DFT results

[r²SCAN] CsTb7Ni4Cu12Si14Bi2 [P4/mmm]: bulk modulus = 87 GPa
[r²SCAN] As24Ga16Ge3Hg5 [Pmm2]: bulk modulus = 67 GPa
[r²SCAN] alpha-copper(II) orthoarsenate [P2_1/c]: bulk modulus = 110 GPa
[r²SCAN] intermetallic CoIr2 [Immm]: bulk modulus = 300 GPa